Simulation summary

* La2Ni2I in P-6m2: GGA-PBEsol D(E) averaged from about 0.2 eV below to about 0.2 eV above E_F 0.920 states/eV per atom
* titanium ditelluride, freestanding sheet: GGA-PBE (remark: doubtful) D(E) averaged from about 0.2 eV below to about 0.2 eV above E_F 0.488 states/eV per atom
* NbRuRhCo in Pmmm, (001)-plane biaxial strain: +1.5%: LDA D(E) averaged from about 0.2 eV below to about 0.2 eV above E_F 0.929 states/eV per atom, avg. Fermi velocity v_F 3.935 10⁵ m/s
* FeCoSi4 in R-3m, +2.4% strain along [1-100], no Poisson relaxation: GGA-PBEsol D(E) averaged from about 0.2 eV below to about 0.2 eV above E_F 0.603 states/eV per atom, σ_uniaxial (tensile > 0) 6.088 GPa